When mercury indium selenide (P-42m) is calculated with mBEEF, the formation energy from the elements is -0.50 eV per atom.

When ordered LaMn2Al0.5Ga1.5C (I4mm) is calculated with MACE-MPA-0 (machine-learned potential), the speed of sound (shear waves, polycrystal) is 3.186 km s⁻¹ and the Debye characteristic temperature from elastic data is 422.5 K.

We ran LDA on ScAlB4 (Pmmm) and found that its volume per atom is 8.8 Å^3/atom.

We ran SevenNet-0 (machine-learned potential) on YLaPdCu (F-43m) and found that its Hill shear modulus is 11.36 GPa, its Hill-averaged Young's modulus is 32.29 GPa, its elastic constant C11 is 87.24 GPa, its elastic constant C12 is 58.38 GPa, its elastic constant C44 is 9.68 GPa and its ν (Hill average) is 0.421.

When rhombohedral aluminum carbide (R-3m) (under +3.6% shear between [0001] and [11-20]) is calculated with r2SCAN, the elastic strain energy is 5.381 meV atom⁻¹ and the shearing stress is 4.175 GPa.

When NiNbVO6 (P1) is calculated with PBEsol, the formation energy from the elements is -2.06 eV per atom.

When V2Co (I4/mcm) (with the lattice vectors of Ta2Co) is calculated with PBEsol, the average DOS within approximately ±0.2 eV of the Fermi level is 1.550 states/eV per atom.

We ran GW (G₀W₀@r2SCAN) on Sc2In2YN5 (R-3m) and found that its calculated direct band gap is 2.031 eV.

When AuCuAl (Ama2) is calculated with r2SCAN, the lattice constant a is 4.494 angstrom, the cell length b is 4.626 angstrom, the lattice parameter c is 8.281 angstrom, the calculated density is 11.09 g cm⁻³ and the avg. NN distance r_NN is 2.631 angstrom.

When KMgSb (P4/nmm) is calculated with SCAN, the calculated direct band gap is 1.724 eV.

We ran AM05 on Pd6Cu2AuZn3 (Cmmm) and found that its average DOS within approximately ±0.4 eV of the Fermi level is 0.268 states/eV per atom.

We ran LDA on CrB-type YGe (biaxially strained by +0.8% in the (001) plane) and found that its volume per atom is 21.6 Å^3/atom.